Formula & Space group & Case & lab value & Theory & Remark & Result \\
\hline
Mg$_3$Pd$_2$In & P4/mmm & (110) facet, t$_{film}$ = 4.4 Å & - & r²SCAN+SOC & - & density of states within about 0.2 eV of the Fermi energy 0.573 states/eV per atom \\
Sr$_2$Au & I4/mcm & neutral nitrogen interstitial defect (N$_{i}$), 24-atom supercell & - & HSE12s & - & density of states within about 0.4 eV of the Fermi energy 0.562 states/eV per atom \\
YSeO$_3$F & P2$_1$/c & - & - & HSE06 hybrid DFT & - & minimum distance between any two atoms 1.674 Å \\
ordered Hf$_{0.5}$Ti$_{0.5}$GeSe$_4$ & I$\bar{4}$ & - & - & HSE06 hybrid DFT & doubtful: it includes the strain energy of another functional's geometry & ΔE$_{mix}$ vs. I41/a HfGeSe$_4$ and I41/a TiGeSe$_4$ 4.643 meV atom⁻¹ \\
Ba3CaTe4 & P2/c & neutral Ar interstitial, 32-atom cell & - & r2SCAN meta-GGA & - & greatest distance moved by any host atom 0.249 Å \\
Cs₂RuF₂Br₄ & I4/mmm & - & - & DFT (PBEsol) & - & largest on-site spin moment 1.509 Bohr magnetons \\
K$_5$AgO$_2$Cl$_2$ & Cmmm & neutral potassium vacancy defect (VK) (13-fold site), 30-atom supercell & - & r2SCAN meta-GGA & - & net magnetic moment of the simulation cell (spin only) 1 Bohr magnetons; largest on-site spin moment 0.169 Bohr magnetons \\
Ru$_2$CoAl$_3$ & P4/nmm & - & - & DFT (PBEsol) & - & average volume per atom 12.6 Å^3/atom \\
galena (PbS) & Fm-3m & Mg substituting for Pb, 6.25% Mg & undoped PbS (galena, Fm-3m): band gap 0.4 eV & HSE06 hybrid DFT & - & calculated maximum gap around the Fermi energy 0.830 eV; calculated electronic gap between occupied and empty levels 0.830 eV \\
Ti$_2$AlSn & P4/mmm & hafnium at the titanium position (HfTi), 1-in-16 replacement & - & OFR2 & doubtful: it includes the strain energy of another functional's geometry & substitution energy E$_{sub}$ 0.15 eV \\
Co5Ni3 & Cmmm & Pt substituting for Co (site 1 of 3), 1 in 20 & - & r²SCAN+rVV10 & - & density of states within about 0.4 eV of the Fermi energy 0.849 states/eV per atom; electron spin polarization in an energy window around E$_F$ -68.52 %; net magnetic moment of the simulation cell (spin only) 44.21 Bohr magnetons; largest on-site spin moment 1.998 Bohr magnetons \\
Ru$_4$RhAl$_5$ & - & (110) surface slab, ~9 Å slab cut parallel to {310} of the cubic parent structure, with Ga occupying the outermost Al sites & - & vdW-DF3-opt1 & - & vacuum work function 4.52 eV \\
chalcopyrite AgGaS$_2$ & - & ruthenium at the gallium position (RuGa), 1-in-10 replacement & - & r²SCAN+D3(BJ) & - & net magnetic moment of the simulation cell (spin only) 1 Bohr magnetons; largest on-site spin moment 0.602 Bohr magnetons \\
In7GaP7Sb & Cm & neutral In vacancy (site 5 of 7), 32-atom cell, from the pure elements & - & PET-OMat-S (machine-learned potential) & - & energy of formation 3.50 eV \\
W$_2$TiMoSe$_8$ & Pmm2 & neutral native tungsten interstitial (W$_{i}$), 24-atom supercell & - & r2SCAN meta-GGA & doubtful: the cells may differ in a second way, such as a distortion that only some of them made, so their differences needn't come from the stated change & density of states within about 0.4 eV of the Fermi energy 0.354 states/eV per atom \\
NbAu2 & P6/mmm & (10-10) surface, 16.0 Å film & - & HSE06 hybrid DFT & - & density of states within about 0.2 eV of the Fermi energy 0.457 states/eV per atom \\
GaBP$_2$ & Pmc2$_1$ & neutral native gallium interstitial (Ga$_{i}$), 32-atom supercell & - & DFT (PBEsol) & doubtful & net magnetic moment of the simulation cell (spin only) 0.171 Bohr magnetons; largest on-site spin moment 0.016 Bohr magnetons \\
Mg$_3$Y$_3$Pt$_2$Cu & P31m & neutral platinum vacancy defect (VPt), 27-atom supercell & - & r2SCAN meta-GGA & - & avg. 1NN radial relaxation around the defect (+ outward, − inward) 0.062 Å; greatest distance moved by any host atom 0.105 Å \\
HfNbSn$_2$S$_8$ & Pm & - & - & DFT-LDA & doubtful: it includes the strain energy of another functional's geometry & E$_f$ -0.92 eV atom⁻¹ \\
VMnGa & I4mm & neutral V-on-Ga antisite, 27-atom cell, from the pure elements & - & r2SCAN meta-GGA & - & energy of formation -0.42 eV \\
PdAg$_4$Sn & - & (100) surface slab, thickness ≈ 9 Å, indices referred to the ordered cell, Au substituted for the outermost Ag & - & TM & - & calculated VBM–CBM gap 0.00 eV \\
Hf$_5$Sb$_3$ & Fmmm & - & - & r²SCAN+SOC & - & density of states within about 0.4 eV of the Fermi energy 0.432 states/eV per atom \\
Na$_2$PtS$_2$ & Immm & (010) facet, t$_{film}$ = 9.9 Å & - & rev-vdW-DF2 & doubtful: it includes the strain energy of another functional's geometry & γ$_{surf}$ 0.63 J m-2 \\
NaAuI$_3$ & C2/m & - & - & r2SCAN meta-GGA & - & average electron effective mass 0.38 m0 \\